Calculated properties

[r²SCAN+rVV10] rhombohedral BaThN₂ (R3̄m): volume = 19.7 Å³ per atom
[PBEsol] hexagonal Y₂GaTe (P6₃/mmc): bulk modulus = 62 GPa
[r2SCAN] tetragonal YPd₂Si₂ (I4/mmm): bulk modulus = 142 GPa
[r2SCAN] monoclinic CaCu₂Si (P2₁/c): magnetic moment = 0.00 μB per atom
[r²SCAN+rVV10] monoclinic Cu₂HgSnTe₃Se (Cm): formation energy = -0.20 eV per atom
[r2SCAN] monoclinic Sr₃LaO₄ (C2/m): density = 5.66 g/cm³, energy above competing phases = 61 meV/atom, cohesive energy = 5.53 eV/atom, states at Fermi level = 0.21 per eV per atom
[HSE06+D3] orthorhombic carbon monoxide (Pnma): volume = 22.6 Å³ per atom
[r2SCAN] B2 CoGa (Pm3̄m), (110)-oriented surface, no spin: work function = 4.92 eV